Simulation summary

Crystal; Case; Theory; Remark; log10 of the uptake rate ratio of Co(0001) to SiO2 at 150 °C; log10 of the uptake rate ratio of Co(0001) to SiO2 at 250 °C; log10 of the uptake rate ratio of Co(0001) to SiO2 at 350 °C
pristine Co(0001) compared to a-SiO2 with a surface OH density of 4.1 per nm²; "initial uptake of bis(cyclopentadienyl)cobalt after the inhibitor aniline (100 Pa; a full layer wherever it stays), precursor at 10 Pa"; transition-state theory on rev-vdW-DF2//r²SCAN+rVV10 (no better than guessing on published processes); "this method missed its lab check on sticking probabilities; first steps on ideal surfaces, not a film's selectivity; one patch of a glass that a learned potential made; the slab has a lower form; this approach missed its lab check on selectivity; uptake on Co(0001) may be too high"; 6.1; 3.8; 2.2